First-principles data

Task: estimate the r²SCAN+rVV10 result for SnVO3F (Pnma).
Answer: mean atomic volume 14.7 Å³ per atom

Task: estimate the r²SCAN+rVV10 result for RuAu3P3 (P-1).
Answer: mean atomic volume 16.3 Å³ per atom

Q: What does DFT-r2SCAN give for Cu2ZrO5 (I4/mcm)?
A: The mean atomic volume is 10.3 Å³ per atom.

Q: What does DFT-r2SCAN give for Mn6CoGe (Amm2)?
A: The mean atomic volume is 13.8 Å³ per atom.

Q: What does r²SCAN+U give for Fe2MoO6 (C222)?
A: The mean atomic volume is 11.5 Å³ per atom.

Q: What does r²SCAN+rVV10 give for PdOsS3 (P2/m)?
A: The mean atomic volume is 16.8 Å³ per atom.

Q: What does DFT-r2SCAN give for Zn2RhO4 (Imma)?
A: The mean atomic volume is 10.9 Å³ per atom.

Task: estimate the DFT-r2SCAN result for WMo2N (Pmma).
Answer: mean atomic volume 13.0 Å³ per atom

Task: estimate the DFT-r2SCAN result for AgTiNbO5 (P21/c).
Answer: mean atomic volume 13.7 Å³ per atom

Q: What does DFT-r2SCAN give for Cu2Hf2O5 (P21/c)?
A: The mean atomic volume is 13.3 Å³ per atom.

Task: estimate the DFT-r2SCAN result for Zn2InN (P21/m).
Answer: mean atomic volume 16.4 Å³ per atom

Q: What does r²SCAN+rVV10 give for K4Mg2TiIrO6F6 (I4/mmm)?
A: The mean atomic volume is 12.1 Å³ per atom.